V2O5 (space group C2/m) by r2SCAN+U+rVV10 -> magnetization M 0.00 μB/atom
Ga₁₄InSb₃As₁₂ (space group I4̄) by r2SCAN+rVV10 -> magnetization M 0.00 μB/atom
Nb₂N₃(1 0 0) (space group Pnma) by r2SCAN meta-GGA -> surface energy per unit area 1.26 J/m²
MgTa2O6 (space group P42/mnm), (100) surface by PET-MAD, on structures that it relaxed and DFT didn't (remark: on (100), O next to Ta, H to O) -> dissociative adsorption energy of H₂O with fragments on neighboring sites, relaxed and evaluated with a machine-learned potential -1.59 eV
Hf₅ScN₅ (space group C2/m), neutral nitrogen vacancy (V_N) by r2SCAN meta-GGA -> vacancy-induced change in total magnetic moment 0.00 Bohr magnetons
GaAu₂Sc(0 0 1) (space group Amm2), slab: large by the study of adsorption in BEEF-vdW (on RPBE's structures) -> BEEF-vdW ensemble spread of the H* binding energy 0.13 eV, BEEF-vdW ensemble spread of the S* binding energy 0.21 eV, BEEF-vdW ensemble standard deviation of E_ads(H) − E_ads(S) 0.25 eV
AlNaC(0 0 1) (space group P4/nmm) by r2SCAN meta-GGA -> ionization potential 1.60 eV
RuSrLi₂Si (space group Cmcm) by r2SCAN meta-GGA -> magnetization M 0.00 μB/atom